First-principles data

## Y2Pt2Sn (space group P4/mbm)
PBE results
formation enthalpy: -1.13 eV per atom

## CuVS3 (space group Pnma)
r²SCAN results
formation enthalpy: -0.73 eV per atom

## GdNb3Mo2H4 (space group No. 123)
r²SCAN results
formation enthalpy: -0.30 eV per atom

## Li2CuBN2 (space group No. 164)
r²SCAN results
formation enthalpy: -0.61 eV per atom

## BaBeCoO4 (space group No. 173)
r²SCAN+U results
formation enthalpy: -2.16 eV per atom

## CeGaSb2 (space group C2221)
PBE results
formation enthalpy: -0.62 eV per atom

## MnNbV2O6 (space group R3)
r²SCAN+rVV10 results
formation enthalpy: -2.59 eV per atom

## Li2MnSeS (space group I212121)
r²SCAN results
formation enthalpy: -1.26 eV per atom

## Li2NbCoAs2 (space group P-4m2)
r²SCAN results
formation enthalpy: -0.59 eV per atom

## ordered LuAs0.25P0.75 (space group No. 166)
r²SCAN results
formation enthalpy: -1.77 eV per atom

## PbSn3O8 (space group No. 65)
r²SCAN+rVV10 results
formation enthalpy: -1.71 eV per atom

## Cd2P3Cl (space group C2/c)
r²SCAN results
formation enthalpy: -0.49 eV per atom